Calculations on BAl5P6 in Cm with GGA-PBE yield a ⟨d⟩ from the B site to its 4 NNs of 2.118 Å.